DFT results

compound & space group & method & remark & result \\
\hline
Pd7Al & Fm-3m & PET-OMat-S (machine-learned potential) & - & formation enthalpy -0.32 eV/atom \\
tetragonal YInSc$_2$N$_4$ & P4mm & PET-OMAD-S+D3(BJ) (machine-learned potential) & without LO-TO splitting & top zone-centre optical mode 622 cm-1 \\